Calculated properties

DD-RSH-CAM gives palladium at an interstitial site in tetragonal ordered Mg₀.₅Zn₀.₅Se (P4̄m2) (ordered alloy) (remark: a lower state may be missing; less sure for a partly filled d or f shell; this method missed its lab check) a transition level above valence band (+2/+1) of 0.40 eV, a transition level below conduction band (+2/+1) of 3.35 eV, a transition level above valence band (+1/0) of 1.40 eV and a transition level below conduction band (+1/0) of 2.35 eV. r²SCAN+rVV10 predicts that a C atom (in a molecule with no bond to the surface; bonded to 3 F and C) of intact adsorbed CF3COOH on dimerized Si(100) (2×1) fully covered by OH/H pairs, one per dimer, with the OH groups in line along one side of the row (surface coverage 0.85 nm⁻²) (remark: the surface is metastable, as it has a lower form; at best metastable, as a reacted form is lower) has a shortest bond length C-F of 1.33 Å, a longest bond length C-F of 1.35 Å, a bond length C-C of 1.55 Å and a height above the adsorbate-free surface's top heavy atom of 2.3 Å. DD-PBE0 on HSE06 geometries gives yttrium substituting for zirconium adjacent to titanium substituting for hafnium in ordered Hf₀.₅Zr₀.₅O₂ (Pc) (polar orthorhombic phase, Hf and Zr in alternate (001) planes, charge 0, spin 1/2, about C1 symmetry, nucleus: O with 1 Ti at 2.03 Å, 1 Hf at 2.11 Å, 1 O at 2.23 Å and 1 Y at 2.38 Å, with the most spin) (remark: a lower, rearranged state exists) an isotropic ¹⁷O hyperfine coupling a of -57.1 MHz, an axial ¹⁷O hyperfine coupling b (A∥ = a + 2b) of -77.1 MHz, a quadrupole coupling eQVzz/h of ¹⁷O of -7.38 MHz and a net spin on the atom (in its Voronoi cell) of 0.489 electrons. PBEsol on r²SCAN geometries predicts that germanium substituting for nitrogen in hexagonal TaN (P6̄m2) (element-rich limits at μ_i = μ_i(pure element) or where a vacancy formation energy reaches zero, other compounds neglected) (remark: not checked against measurements; may not be converged with the cell's size) has a solution energy (Ta-rich, Ge from bulk Ge) of 4.24 eV and a solution energy (N-rich, Ge from bulk Ge) of 6.91 eV. LC-ωPBE-D3(BJ)/SMD//B3LYP-D4 gives the Ge-Si hydrolysis step in acidic wet etching of SiGe (modeled by the GeH(OH)₂-SiH₃ cluster) with aqueous H₃O⁺ (3 additional explicit waters, etchant concentration 1 mol/L, direct mechanism with no adduct formation, alternative to the lowest-energy path located) (remark: this method missed its lab check; probably too high, as the hydronium must stay beside the bond; ωB97M-V's barriers for Ge and SiGe are far above those from measured etch rates) a Gibbs energy barrier at 25 °C (largest rise from the reactants or any minimum reached first) of 222.8 kJ/mol. HSE06 ΔSCF on r²SCAN+rVV10 geometries predicts that an O atom (in C2H6GaO3; bonded to O and Ga; accepting an H bond from O) of the adsorbed product of the step O-GaMe2* + O3 → O-GaMe(OOOMe)* (earlier: GaMe3 binds at O-H and loses Me as CH4) on SiO₂(101) (α-cristobalite, single SiOH: 4.9 nm⁻²) (surface coverage 0.61 nm⁻²) (remark: not checked against measurements; the product may have lower forms) has a core-level O 1s binding-energy shift (relative to O bonded to O in gaseous O3) of -3.88 eV. DFT (r2SCAN) predicts that iron substituting for carbon in hexagonal Ti₃SiC₂ (P6₃/mmc) (remark: not checked against measurements) has a solution energy (against bulk Fe and diamond) of 5.47 eV. DFT (r2SCAN) predicts that beryllium at an interstitial site adjacent to boron substituting for gallium in GaN (in the q = +2 charge state) has a Bader charge of N (mean over 2 atoms 1.4 Å from the defect's centre) of -1.95 e, a Bader charge of N (one atom 2.0 Å from the defect's centre) of -1.81 e, a Bader charge of N (one atom 2.2 Å from the defect's centre) of -1.86 e, a Bader charge of N (one atom 2.6 Å from the defect's centre) of -1.81 e, a Bader charge of Ga (mean over 2 atoms 2.9 Å from the defect's centre) of 1.59 e and a Bader charge of Ga (mean over 2 atoms 3.1 Å from the defect's centre) of 1.61 e. DFT (r2SCAN) predicts that the 10 O atoms (those within 4 Å of the defect) at an O vacancy (charge +2; the missing O was bonded to 4 In; nearest metals In at 1.7 Å, In at 2.5 Å, In at 2.7 Å, In at 2.7 Å and Zn at 3.5 Å) in amorphous In-Zn-O with In:Zn = 1:1 (remark: not checked against measurements; a learned potential made the glass; the structure isn't a minimum in HSE06; without the cell's charged background, about 0.2 eV higher per unit of positive charge) has a mean initial-state O 1s binding-energy shift (relative to the same atoms without the defect) of 0.27 eV. r²SCAN on r²SCAN+rVV10 geometries predicts that an O atom (bonded to 3 Pt of the surface) of the adsorbed product of the step OH* → O* + H* (earlier: OH is adsorbed alone) on adsorbate-free Pt (111) facet (surface coverage 0.94 nm⁻²) (remark: the program warned about the relaxation's electronic state; the product may have lower forms) has a Bader charge of O (ground state) of -0.71 e, a Bader charge of O (with the core hole, counting its charge) of -0.60 e and an adsorbate's gain of Bader electrons with the core hole (which overstates the charge transfer) of 0.89. r²SCAN on r²SCAN+rVV10 geometries predicts that substitutionally doped 2H-MoSe₂ (P63/mmc, Cl on Se, site fraction 6.25%, N_Cl = 2.0×10²¹ cm⁻³) (no SOC, bulk layered, periodic neutral dopants at the undoped r2SCAN+rVV10 lattice constants, 3m site) (remark: not checked against measurements; another form is close in energy, and other methods may prefer it) has a shift on doping of the lowest level into which the conduction band edge splits (majority spin) of -0.492 eV, a spectral weight of the lowest level into which the conduction band edge splits (majority spin) of 16 %, a shift on doping of the second-lowest level into which the conduction band edge splits (majority spin) of -0.138 eV, a spectral weight of the second-lowest level into which the conduction band edge splits (majority spin) of 58 %, a shift on doping of the third-lowest level into which the conduction band edge splits (majority spin) of 0.112 eV and a spectral weight of the third-lowest level into which the conduction band edge splits (majority spin) of 12 %. DFT (r2SCAN) gives a Si vacancy with added 2 H near the interface of nitrided SiO2 on 4H-SiC(11-20) (d = 2.2 Å into 4H-SiC from interface 1) (remark: one site in one model; the defect moves or rebonds away from this site; includes a wider rearrangement of the stack; not checked against measurements) a binding energy (positive if bound) relative to 2 free H atoms (charge +2 before and after) of 6.29 eV, a binding energy (positive if bound) relative to 2 free H atoms (charge +1 before and after) of 6.51 eV, a binding energy (positive if bound) relative to 2 free H atoms (Fermi level at the VBM of 4H-SiC) of 6.29 eV and a binding energy (positive if bound) relative to 2 free H atoms (Fermi level at mid-gap of 4H-SiC) of 8.05 eV. r²SCAN + Landauer transport predicts that Mo segregated at the fcc Cu Σ5 (210)[001] symmetric tilt GB (solute in place of Cu, solute density per area 1.17 nm⁻²) (remark: this method missed its lab check on pure metals' clean boundaries; what a magnetic solute adds depends strongly on the functional; the functionals differ on the solute's moment; may not be converged) has a specific resistance of one spin channel alone (spin up) of 0.804 fΩ m² and a specific resistance of one spin channel alone (spin down) of 0.788 fΩ m². rev-vdW-DF2 with spin-orbit coupling predicts that a parallel bilayer of GaSe-type InS on ZrSe2 in AbC AbbA stacking (sites lettered from the bottom, anions in capitals, strained to a common lattice) (remark: not checked against measurements) has a calculated band gap of 0.41 eV. hybrid DFT (HSE06) gives Sn on Hf's site next to interstitial H in monoclinic HfO2 (P21/c) (net spin 1 μB at charge 0 and 0 μB at charge -1, in a metastable form at charge 0) (remark: one charge is never the lowest (negative U); it has rearranged away from the named sites; one vibration describes it poorly; such values missed their lab check) a Huang Rhys factor (charge 0, from the geometry of charge -1) of 48, an effective phonon energy (charge 0, along the 0/-1 configuration coordinate) of 29 meV, a Huang Rhys factor (charge -1, from the geometry of charge 0) of 46, an effective phonon energy (charge -1, along the 0/-1 configuration coordinate) of 39 meV and an emission width at 0 K (electron capture at charge 0) of 0.57 eV. rev-vdW-DF2 gives the transition state for diffusion of H into the Co/Si-terminated CoSi2(110) surface (the most weakly bound atom of an adsorbed layer of 9.9 H atoms/nm² (8 per cell), with the others left on the surface, between its most stable site up to 2.15 Å deep and that 2.15 to 4.3 Å deep) a vibrational frequency of H in the fixed host (lower of two modes across the path) of 852 cm⁻¹ and a vibrational frequency of H in the fixed host (higher of two modes across the path) of 1584 cm⁻¹. RPBE//r²SCAN+rVV10 predicts that the reaction GeH4(g) → GeH3* + H* (dissociative adsorption) at the two atoms of one dimer (bare As and bare As) on bare c(4×4)β-reconstructed GaAs(001) surface (central dimer of the block, 1.28 nm² surface cell) (remark: r2SCAN+rVV10 missed its lab check on barriers; other bonds change too) has a reverse barrier of 0.69 eV. ωB97X-D3(BJ) gives the gas-phase protolysis AlH(CH3)F + HF → AlHF2 + CH4 a Al-F distance (new bond in the first product) of 1.65 Å, a Al-F Mayer bond order (new bond in the first product) of 1.11, a Hirshfeld charge on the Al in the first product of 0.72 e, a H-C distance (new bond in the second product) of 1.10 Å and a H-C Mayer bond order (new bond in the second product) of 1.00. DFT (r2SCAN) predicts that a Ga atom (bonded to 4 O; 4.00 Å from the defect) at an O vacancy holding two H (charge 0; as two H on metals; the missing O was bonded to 3 Ga; nearest metals Ga at 1.8 Å, Ga at 1.9 Å, Ga at 2.0 Å, Ga at 2.8 Å and Ga at 3.2 Å) in amorphous Ga2O3 (remark: such values missed their lab check; a learned potential made the glass) has a quadrupole coupling C_Q of ⁷¹Ga of 13.6 MHz and a field-gradient asymmetry η of 0.86. RPBE on r²SCAN+rVV10 geometries gives a ferroelectric o-phase (Pca21) Hf₀.₅Zr₀.₅O₂ (111) layer between two grounded Ru (0001) contacts (6 cation planes thick, ordered alloy, hcp Ru strained to fit the film, abrupt single-domain model, polarization counted from cubic fluorite, with Nb in place of the metal of the electrode's first plane at its top interface) (remark: not checked against measurements; such voltages were far off in lab checks, mostly with the wrong sign) a built-in voltage (top electron barrier minus bottom, at zero displacement field) of -0.66 V. r²SCAN+rVV10 predicts that anatase TiO2 with 1 Gd for Ti and 1 Ta for Ti in 16 formula units (lowest arrangement found, stress-free, space group P1, the ideal anatase cell's axes a ≤ b) (remark: not checked against measurements; includes local shifts around the defects) has a mean polar displacement of Ti along a of 0.013 Å, a mean polar displacement of Ti along b of 0.008 Å and a mean polar displacement of Ti along c of 0.006 Å. HSE06 + transition-state theory with r²SCAN prefactors gives interstitial H in non-crystalline In-Zn oxide of metal ratio In:Zn = 1:2 (sample #3, 156 atoms) (remark: a learned potential made the glass; the activation energy is too high, to judge by measurements) a log10 of the defect's diffusivity in cm²/s (charge +1, at 100 °C) of -16.7, a log10 of the defect's diffusivity in cm²/s (charge +1, at 200 °C) of -13.5, a log10 of the defect's diffusivity in cm²/s (charge +1, at 300 °C) of -11.4 and a log10 of the defect's diffusivity in cm²/s (charge +1, at 400 °C) of -9.9. RPBE//rev-vdW-DF2 gives Al(C₅H₅)(N(CH₃)₂)2 adsorbed on the RuAl(110) slab with both Al and Ru in its terminating layer (remark: the same calculation in rev-vdW-DF2 missed its lab check; an adsorbate's ring lies on the surface, and has nearly left its metal) a formation energy (against Al(N(CH3)2)2Cp(g)) of -1.45 eV and a formation energy (against Al(s), CH4(g), NH3(g) and H2(g)) of 9.52 eV. r²SCAN-D4//ωB97X-D3(BJ) gives the gas-phase dissociation Co(C2Me2)(CO)2(NO) → Co(C2Me2)(CO)(NO) + CO (C2Me2: 2-butyne) (remark: not checked against measurements) a bond dissociation energy at 0 K of 0.97 eV. PBEsol ΔSCF on r²SCAN geometries predicts that Ga on Zr's site next to interstitial F in monoclinic ZrO2 (P21/c) (charge -2, on the O site with 3 Zr at 2.05 to 2.16 Å, atom: O with 1 Ga at 1.91 Å, 2 Zr at 2.07 to 2.08 Å and 1 F at 2.38 Å, 1.9 Å from the defect) (remark: such values missed their lab check) has a core-level O 1s binding-energy shift (relative to the same site in the perfect crystal) of -0.33 eV and a core-level O 1s binding-energy shift (relative to the mean over O's sites in the perfect crystal) of -0.55 eV. rev-vdW-DF2 gives monolayer penta-PdSe₂ (free-standing) containing Fe_Pd (remark: a lower bound, as the guest's own compounds aren't counted; not checked against measurements) a formation energy when neutral (Se-rich, with Fe from bcc Fe) of 0.62 eV and a formation energy when neutral (Pd-rich, with Fe from bcc Fe) of 1.00 eV. RPBE predicts that Al at the Σ9 (114)[11̄0] symmetric tilt grain boundary in bcc W (areal solute density 1.17 atoms/nm²) (remark: the same calculation in r2SCAN missed its lab check) has a segregation energy from its most stable site in bulk W (negative if bound) (most stable site) of -0.61 eV. hybrid DFT (HSE06) gives an As vacancy near the interface of pseudomorphic In₀.₅Al₀.₅As on In₀.₅Ga₀.₅As(001) (6.6 angstroms inside the In₀.₅Ga₀.₅As from interface 1, at a site with 2 Ga and 2 In bonds) (remark: one site in one model; one charge is only metastable; not converged with the cell's size; this method missed its lab check) a transition level above valence band of In0.5Al0.5As (0/-1) of 0.91 eV, a transition level below conduction band of In0.5Al0.5As (0/-1) of 0.43 eV, a transition level above valence band of In0.5Ga0.5As (-1/-2) of 1.17 eV, a transition level below conduction band of In0.5Ga0.5As (-1/-2) of -0.65 eV, a transition level above valence band of In0.5Al0.5As (-1/-2) of 1.39 eV and a transition level below conduction band of In0.5Al0.5As (-1/-2) of -0.06 eV. HISS predicts that V_O+F near the interface of Al₂O₃ and As-terminated GaAs(001) (1.8 Å deep in a-Al₂O₃ from interface 1 (top As-terminated (001) surface of GaAs)) (remark: one site in one model; includes a wider rearrangement of the stack; its depth differs with its charge; the same calculation in HSE06 missed its lab check) has a transition level above valence band of GaAs (+1/-1) of 0.67 eV. DFT (r2SCAN) gives rutile GeO₂ (P42/mnm) with Ce/(Ce+Ge) = 6.25% (2.2×10²¹ cm⁻³) (periodic array of neutral dopants, at the undoped r2SCAN lattice, site symmetry mmm) (remark: not checked against measurements; another form is close in energy, and other methods may prefer it) a mean nearest-neighbor distance of Ce of 2.129 Å, a shortest nearest-neighbor distance of Ce of 2.128 Å, a longest nearest-neighbor distance of Ce of 2.129 Å, a displacement of Ce from the lattice site of 0.00 Å, a mean nearest-neighbor distance of the replaced atom in the undoped host of 1.888 Å and a mean linear lattice strain if the cell were freed of 1.401 %. DFT (r2SCAN) gives a vacancy on the oxygen sublattice adjacent to gallium substituting for aluminum in α-Al₂O₃ (R3̄c) (total magnetic moment 0 μB for q = +2 and 1 μB for q = +1, metastable configuration at q = +2) (remark: one charge is never the lowest (negative U)) a mass-weighted displacement ΔQ between the charge states (+2/+1) of 2.79 amu^½ Å and a largest displacement of an atom between the charge states (+2/+1) of 0.29 Å. r²SCAN on r²SCAN+rVV10 geometries gives the reaction Y-O + NH3 → Y-NH2 + H-O of one molecule with one Y-O bond in amorphous-phase Y₂Si₂O₇ (attack at Y in 7-fold O coordination, breaking a typical 2.3 Å bond to O, which has 1 Si and 3 Y nearest neighbors and bond angles of 98°, 105° and 129° with that bond) (remark: not checked against measurements; a learned potential made the glass; the search is unsure in glasses with a metal) an energy of the molecule beside the bond before it reacts (relative to the free gas and the empty glass) of 0.17 eV.